O vacancy near the Al2O3/In-terminated InP(001) interface, 0.1 Å into the amorphous Al2O3 from interface 1, the upper cation-terminated (001) face of InP against Al2O3, total charge +1, reaction: H in the O vacancy → the vacancy + H on a nearby anion by HSE06 + transition-state theory with a kT/h prefactor (remark: one path at one site in one model; not checked against measurements) → common logarithm of the forward rate coefficient in s⁻¹, with zero-point correction, at 125 °C -2.9, common logarithm of the forward rate coefficient in s⁻¹, with zero-point correction, at 400 °C 3.8
interstitial H in amorphous In2O3, Fermi level at the conduction band minimum, against ½H2 by DD-PBE0 (remark: a learned potential made the glass; the activation energy is too high, to judge by measurements) → spread (σ) between samples of the lowest formation energy plus long-range migration barrier, charge +1 0.08 eV
ZnEt2 adsorbed on fluorinated rutile TiO2(110), with 5.2 terminal F and 5.2 bridging F per nm², molecularly adsorbed at 0.87 per nm² by r²SCAN+rVV10 (remark: the program warned about an electronic state; the gap nearly closes, so it's sensitive to the cell and method; the surface is metastable, as it has a lower form; at best metastable, as a reacted form is lower in r2SCAN+rVV10) → Bader charge on the adsorbate (net, positive for electron loss) 0.88 e, ΔE_vac on adsorption -1.56 eV, modulus of the adsorbate's Hirshfeld-projected spin magnetic moment 0.98 μB
adsorbed layer of CH3C on Si-terminated TaSi2(10-12), surface cell area 1.53 nm² by RPBE//rev-vdW-DF2 (remark: not checked against measurements) → integral formation energy per adsorbate at 0.7 nm⁻², CH4(g)/H2(g) references 2.03 eV, integral formation energy per adsorbate at 2.6 nm⁻², CH4(g)/H2(g) references 2.08 eV, integral formation energy per adsorbate at 3.9 nm⁻², CH4(g)/H2(g) references 2.20 eV, integral formation energy per adsorbate at 4.6 nm⁻², CH4(g)/H2(g) references 2.32 eV, integral formation energy per adsorbate at 6.5 nm⁻², CH4(g)/H2(g) references 2.61 eV, integral formation energy per adsorbate at 9.2 nm⁻², CH4(g)/H2(g) references 3.00 eV